Calculated properties

When neutral Sc_Pd in PPdSc in P31m (27-atom cell, μ_i = μ_i(pure element)) is calculated with r2SCAN+D3(BJ), the defect formation enthalpy ΔH_f is 0.88 eV.
We ran hybrid DFT (HSE06) on neutral V_Al (site 1 of 3) in AgAl3CuPt in Pmm2 (24-atom supercell) and found that its D(E) averaged from about 0.4 eV below to about 0.4 eV above E_F is 0.327 states/eV per atom.